Simulation summary

Ge(111) surface with each topmost Ge atom bonded to one H atom, etch step (*Ge)SiH2F + HF(g) + H2O(g) → *GeH + H2O(g) + SiH2F2(g) (HF breaking the last Si-Ge back bond, with H2O as the proton's relay), A_cell = 1.25 nm²
functional: r2SCAN+rVV10
remark: its k-points omit Γ, so the gap may be too wide
E_HOMO (slab, before reaction, vs. vacuum): -4.78 eV
E_LUMO − E_vac of the slab before reaction: -3.30 eV
highest occupied eigenvalue of the reacted slab, referenced to the vacuum level, with no gas-phase products present: -4.69 eV
lowest unoccupied energy level of the slab relative to vacuum after the reaction step and removal of any gaseous product: -3.20 eV

OH-terminated α-cristobalite SiO2(101) with 4.9 OH nm⁻² as single silanols, reaction O-SiHCl2* + H2O2 → O-SiHCl(OOH)* + HCl (co-reactant's ligand exchange; following O-H* + SiHCl3 → O-SiHCl2* + HCl; the grafted Si is bonded to one O of the surface), A_cell = 1.63 nm²
functional: r2SCAN+rVV10
position of the slab's highest filled level on the vacuum scale following the reaction and release of any volatile product: -7.50 eV
slab LUMO energy relative to vacuum after the reaction step (any gaseous product removed): -1.88 eV
reaction-induced change in the cell's outward surface dipole, with any gaseous byproduct removed, relative to the surface before the step: -0.19 e Å

β-phase Si3N4 (0001) surface functionalized with fluorine at 6.0 atoms/nm² and NH at 6.0 groups/nm², etch step (*N)2(*NH)SiF + H2O(g) → (*N)(*NH)SiF(OH) + *NH (H2O breaking the Si-N back bond (to *N)), A_cell = 1.50 nm²
functional: r2SCAN+rVV10
remark: one edge is a state of the slab's back
E_HOMO (slab, before reaction, vs. vacuum): -6.26 eV
E_LUMO − E_vac of the slab before reaction: -1.67 eV

H-covered AlN(000-1), reaction GaCl3(g) + H* → GaCl2* + HCl(g) (exchange with a surface group; the molecule's Cl atom bonds to the surface group's H atom, and the rest of the molecule stays on the surface) at a surface N atom, H on three top atoms in four, 1.00 nm² cell
functional: r2SCAN+rVV10
remark: its k-points omit Γ, so the gap may be too wide
pre-reaction HOMO level of the slab relative to E_vac: -4.29 eV
vacuum-referenced LUMO level of the slab prior to the reaction: -0.70 eV
position of the slab's highest filled level on the vacuum scale following the reaction and release of any volatile product: -5.75 eV
slab LUMO energy relative to vacuum after the reaction step (any gaseous product removed): -1.89 eV

amorphous Si2N2O with NH2, OH and NH surface densities of 1.7, 3.4 and 3.4 nm⁻², respectively, etch step (*N)(*O)2Si(NH2) + HCl(g) → (*O)2SiCl(NH2) + *NH (HCl breaking the Si-N back bond), Si center, neighbors before reaction O (1.63 Å), O (1.64 Å), N (1.71 Å) and N (1.72 Å), scission of the 1.72 Å bond, 1.18 nm² cell
functional: r2SCAN+rVV10
remark: one patch of a glass that a learned potential made; one site of one small amorphous model; the surface is metastable, as it has a lower form
E_HOMO (slab, before reaction, vs. vacuum): -5.58 eV
E_LUMO − E_vac of the slab before reaction: -1.14 eV

Si(110) surface with each topmost Si atom bonded to one H atom, etch step (*Si)(*SiH)2Si(NH2) + HF(g) → (*Si)(*SiH)SiF(NH2) + *SiH2 (HF breaking the Si-Si chain bond), A_cell = 1.25 nm²
functional: r2SCAN+rVV10
remark: its k-points omit Γ, so the gap may be too wide
E_HOMO (slab, before reaction, vs. vacuum): -5.25 eV
E_LUMO − E_vac of the slab before reaction: -3.18 eV

4H-polytype SiC(0001) carrying one H on every surface Si atom, reaction Si-H* + WF6 → Si-WF5* + HF (ligand exchange on a hydrogen-ended surface), A_cell = 0.98 nm²
functional: r2SCAN+rVV10
remark: on the hexagonally stacked one of this polytype's two terraces
position of the slab's highest filled level on the vacuum scale following the reaction and release of any volatile product: -6.40 eV
slab LUMO energy relative to vacuum after the reaction step (any gaseous product removed): -5.00 eV
reaction-induced change in the cell's outward surface dipole, with any gaseous byproduct removed, relative to the surface before the step: -0.15 e Å

(100)-oriented Si0.5Ge0.5 with a 2×1 surface whose dimer atoms each carry one H, etch step (*Si)Ge(OH)3 + H2O(g) + H2O(g) → *SiH + Ge(OH)4(g) + H2O(g) (H2O breaking the last Ge-Si back bond, with a second H2O as the proton's relay; once the site has reacted with 2 H2O), Ge site with initial Ge-O bond lengths of 1.78, 1.79 and 1.80 Å and Ge-Si of 2.39 Å, cleavage of the 2.39 Å bond, 1.22 nm² surface cell
functional: r2SCAN+rVV10
remark: its k-points omit Γ, so the gap may be too wide; one random arrangement of the alloy
E_HOMO (slab, before reaction, vs. vacuum): -5.00 eV
E_LUMO − E_vac of the slab before reaction: -3.21 eV